r2SCAN+rVV10 predicts that the band of the antisymmetric Ir-C stretch of CH bonded to two C and Ir (mixed with the skeletal bend at CH bonded to two C and Ir; one mode per cell) at the reacting site after the step O-H* + Ir(MeCp)(chd) → O-Ir(chd)* + MeCpH (chd = 1,3-cyclohexadiene) on OH-terminated α-cristobalite SiO2(101) with 4.9 single Si-OH groups per nm² (cell area 1.6 nm²) (remark: not checked against measurements; the product may have lower forms) has an IR intensity per cell from the dynamic dipole normal to the surface of 0.9 km/mol.